First-principles data

tetragonal Zn₅Sc₄Ca (101) surface [P4/mmm, #123], 9.9 Å thick film by WC (remark: doubtful: it includes the strain energy of another functional's geometry) → surface energy 1.70 J/m2
orthorhombic TlPS₃ (110) surface [Immm, #71], 10.2 Å thick film by r2SCAN meta-GGA → surface energy 0.08 J/m2
orthorhombic Al₃PtTi₂ (010) surface [Cmmm, #65], 12.0 Å thick film by HSE06 hybrid DFT (remark: doubtful: it includes the strain energy of another functional's geometry) → surface energy 2.05 J/m2
monoclinic Mo₄W₂TaTi₂ (100) surface [C2/m, #12], 19.1 Å thick film by r2SCAN meta-GGA → surface energy 3.20 J/m2
orthorhombic Ga₂InP₂Sb (010) surface [Imm2, #44], 8.2 Å thick film by r2SCAN meta-GGA → surface energy 0.65 J/m2
TaReSi [P-62m], (10-10) surface, 11.8 Å film by MS1 (remark: doubtful: it includes the strain energy of another functional's geometry) → surface energy 2.62 J/m2
BaCuSe2 [P4/nmm], (100) surface, 9.1 Å film by HSE12s (remark: doubtful: it includes the strain energy of another functional's geometry) → surface energy 0.51 J/m2
tetragonal AlMg₄Ca₅ (110) surface [P4/mmm, #123], 8.2 Å thick film by MS0 (remark: doubtful: it includes the strain energy of another functional's geometry) → surface energy 0.63 J/m2
rhombohedral NiCo₃ (11-20) surface [R-3m, #166], 7.3 Å thick film by r2SCAN meta-GGA → surface energy 2.60 J/m2
PtZn3 [I4/mmm], (100) surface, 3.8 Å film by HSE06 hybrid DFT (remark: doubtful: it includes the strain energy of another functional's geometry) → surface energy 1.06 J/m2
tetragonal In₄ZrSc₅ (110) surface [P4/mmm, #123], 7.0 Å thick film by HSE12s (remark: doubtful: it includes the strain energy of another functional's geometry) → surface energy 1.13 J/m2
orthorhombic ZnCs₂Si (010) surface [Cmcm, #63], 7.8 Å thick film by r2SCAN meta-GGA → surface energy 0.28 J/m2
hexagonal Ag₃Pt₂Sc₃ (10-10) surface [P-62m, #189], 18.8 Å thick film by HSE06 hybrid DFT (remark: doubtful: it includes the strain energy of another functional's geometry) → surface energy 1.75 J/m2
orthorhombic InCu₂ (001) surface [Cmcm, #63], 6.4 Å thick film by BEEF-vdW (remark: doubtful: it includes the strain energy of another functional's geometry) → surface energy 0.72 J/m2
monoclinic CrNbTe₅ (010) surface [P2₁/m, #11], 7.6 Å thick film by r2SCAN meta-GGA → surface energy 0.59 J/m2
CdSe [P42/mnm], (001) surface, 8.6 Å film by MACE-MPA-0 (machine-learned potential) → surface energy 0.29 J/m2
orthorhombic Cd₅S₂Se₃ (100) surface [Imm2, #44], 4.2 Å thick film by BEEF-vdW (remark: doubtful: it includes the strain energy of another functional's geometry) → surface energy 0.30 J/m2
tetragonal Mo₅Ta₄ (110) surface [I4/mmm, #139], 6.8 Å thick film by r2SCAN+SOC → surface energy 2.95 J/m2
LaAg3Sb2 [P-3m1], (10-10) surface, 8.0 Å film by PET-OMat-S (machine-learned potential) → surface energy 0.68 J/m2
monoclinic BaTiO₃ (barium titanate) [C2/m, #12], (001) slab, 12.1 Å thick film by r2SCAN+D3(BJ)-ATM → surface energy 0.83 J/m2
orthorhombic RbSb (100) surface [P2₁2₁2₁, #19], 10.8 Å thick film by r2SCAN+rVV10 → surface energy 0.42 J/m2
B19 PtTi (110) surface [Pmma, #51], 8.2 Å thick film by DFT (PBEsol) → surface energy 2.23 J/m2
monoclinic cesium tin chloride (001) surface, 23.0 Å thick film by DFT-LDA (remark: doubtful: it includes the strain energy of another functional's geometry) → surface energy 0.15 J/m2
Ge2STe [P21/m], (110) surface, 13.1 Å film by r2SCAN meta-GGA → surface energy 0.18 J/m2
tetragonal RhMo (110) surface [P4/mmm, #123], 11.5 Å thick film by r2SCAN+SOC → surface energy 3.04 J/m2
monoclinic Al₄Ni₂NbTa (010) surface [Cm, #8], 5.6 Å thick film by HSE06 hybrid DFT (remark: doubtful: it includes the strain energy of another functional's geometry) → surface energy 1.96 J/m2
triclinic HgSnS₂ (010) surface [P-1, #2], 10.4 Å thick film by MACE-MPA-0 (machine-learned potential) → surface energy 0.24 J/m2
orthorhombic Ti₃Al (trititanium aluminide) [Pmmn, #59], (100) slab, 9.2 Å thick film by BLYP (remark: doubtful: it includes the strain energy of another functional's geometry) → surface energy 1.51 J/m2
NbWMo [C2/m], (100) surface, 7.8 Å film by DFT (PBEsol) → surface energy 3.43 J/m2
tetragonal TaMoVO₆ (101) surface [P-42₁m, #113], 8.3 Å thick film by HSE12 (remark: doubtful: it includes the strain energy of another functional's geometry) → surface energy 1.60 J/m2
tetragonal CuGdOSe (100) surface [P4/nmm, #129], 3.9 Å thick film by HISS (remark: doubtful: it includes the strain energy of another functional's geometry) → surface energy 0.75 J/m2
tetragonal TiCs₂Br₅I (100) surface [I4mm, #107], 11.5 Å thick film by PET-MAD-S 1.6 (machine-learned potential) → surface energy 0.11 J/m2